Computed values

With HSE06, we obtain for the Al–vacancy pair moving on the Zr sublattice in tetragonal ZrO₂ (5- charge state) (remark: The guest and the vacancy have formal charges of one sign, so they may repel, and be kept together only by the definition; With this defect the whole of the smaller supercell can distort from the tetragonal structure, and fall in r2SCAN by 0.8 eV) a migration energy barrier along the [0 0 1] direction of 2.08 eV and a highest transition state energy for dopant hopping of 1.92 eV.